1. ScCuIn (space group P63/mmc), Y substituting for Sc, 1 in 12: r2SCAN substitution energy 0.0 eV
2. CuAg2 (space group C2/m), Cd substituting for Ag (CdAg) (site 3 of 3), substituted fraction x = 1/24: PBEsol substitution energy -0.3 eV
3. TiPt2Ga (space group Pmmn), Zn substituting for Ga, 1 in 8: SevenNet-l3i5 (machine-learned potential) substitution energy 0.1 eV
4. Nb5Ta2TiC4 (space group P3m1), W substituting for Ti (WTi), substituted fraction x = 1/4: r2SCAN substitution energy 0.3 eV
5. TaSn2 (space group I4/mcm), Al substituting for Sn, 1 in 16: r2SCAN+SOC (remark: doubtful: it includes the strain energy of another functional's geometry) substitution energy 0.0 eV
6. ScOF (space group Pnma), N substituting for O, 1 in 16: MACE-MPA-0+D3(BJ) (machine-learned potential) substitution energy 4.4 eV
7. In2Sc3YN6 (space group P3m1), S substituting for N (SN) (site 1 of 6), substituted fraction x = 1/24: r2SCAN (remark: doubtful) substitution energy 0.8 eV
8. Rb2NiBr4Cl2 (space group I4/mmm), Co substituting for Ni, 1 in 4: SevenNet-0 (machine-learned potential) substitution energy -0.1 eV
9. Sn2GeSi3N8 (space group C2/m), In substituting for Si (6-fold site), 1 in 6: r2SCAN substitution energy 3.6 eV
10. IrMgGe (space group P4/nmm), Mn substituting for Ir (MnIr), substituted fraction x = 1/8: PBEsol substitution energy 0.7 eV
11. BaO (space group P42/mnm), Sr substituting for Ba (SrBa), substituted fraction x = 1/16: vdW-DF3-opt1 (remark: doubtful: it includes the strain energy of another functional's geometry) substitution energy -0.3 eV
12. A15 IrTi3, Li substituting for Ti (LiTi), substituted fraction x = 1/24: r2SCAN substitution energy 1.4 eV
13. PbZrSr2O6 (space group P21/c), Ta substituting for Zr (TaZr), substituted fraction x = 1/4: vdW-DF3-opt1 (remark: doubtful: it includes the strain energy of another functional's geometry) substitution energy 0.7 eV
14. Ag3NO3Se (space group R3c), Mn substituting for Ag (MnAg), substituted fraction x = 1/12: HSE06 substitution energy -1.2 eV
15. Pb3O4 (space group Pbam), Be substituting for Pb (BePb) (site 2 of 2), substituted fraction x = 1/12: PET-MAD-S 1.6 (machine-learned potential) substitution energy -1.7 eV
16. Pd3PtSr2 (space group R-3m), Ga substituting for Pt (GaPt), substituted fraction x = 1/4: LDA (remark: doubtful: it includes the strain energy of another functional's geometry) substitution energy -0.1 eV
17. K2PbZrSe4 (space group P2/m), Rb substituting for K (site 1 of 2), 1 in 8: r2SCAN substitution energy 0.0 eV
18. Ga2Cu2ScY (space group P-3m1), Zr substituting for Sc (ZrSc), substituted fraction x = 1/6: PET-OMat-S (machine-learned potential) substitution energy 0.2 eV
19. FeHf3N (space group Cmcm), Ga substituting for Fe (GaFe), substituted fraction x = 1/6: HSE06 (remark: doubtful: it includes the strain energy of another functional's geometry) substitution energy -1.6 eV
20. CuPd3Se6 (space group R3), Ni substituting for Pd (NiPd) (site 1 of 3), substituted fraction x = 1/12: MACE-MPA-0 (machine-learned potential) substitution energy 0.1 eV
21. Ti6Li2O13 (space group C2/m), In substituting for Ti (InTi) (site 2 of 3), substituted fraction x = 1/12: r2SCAN substitution energy 7.2 eV
22. V5S4 (space group I4/m), Cl substituting for S (Cl_S), substituted fraction x = 1/12: PET-OMAD-S (machine-learned potential) substitution energy 1.6 eV
23. GaTi4C2S (space group P-6m2), Zn substituting for Ga (ZnGa), substituted fraction x = 1/4: HSE06 substitution energy 1.0 eV
24. AlIn2Sc5 (space group Fmmm), Zn substituting for Al (ZnAl), substituted fraction x = 1/4: PBEsol (remark: doubtful: it relaxed to a cell whose proportions differ from the given one's by over 8%) substitution energy 0.6 eV
25. Ni, substitutional Rh dopant (RhNi), substituted fraction x = 1/27: PET-OMat-S (machine-learned potential) substitution energy 0.2 eV
26. Al2Pt3Zr (space group P63/mmc), Ni substituting for Al (NiAl), substituted fraction x = 1/12: PBEsol (remark: doubtful) substitution energy 1.4 eV
27. AlAgS2 (space group P3m1), Hg substituting for Ag (HgAg), substituted fraction x = 1/9: MACE-MPA-0 (machine-learned potential) substitution energy 0.5 eV
28. brownmillerite Sr2In2O5 (space group Ima2), Al substituting for In (6-fold site), 1 in 8: PBEsol substitution energy -3.5 eV
29. Ni2Ti3Si4 (space group C2/m), Co substituting for Ni (CoNi), substituted fraction x = 1/8: LDA (remark: doubtful: it includes the strain energy of another functional's geometry) substitution energy 0.1 eV
30. orthorhombic W2C, Mo substituting for W (MoW), substituted fraction x = 1/16: PBEsol substitution energy -0.2 eV
31. Sn3Cu4AuLa2 (space group C222), Cd substituting for Cu (CdCu) (site 1 of 3), substituted fraction x = 1/12: PBEsol substitution energy 0.2 eV
32. ThNiAl (space group P31m), Pb substituting for Al, 1 in 9: SevenNet-0 (machine-learned potential) substitution energy 0.8 eV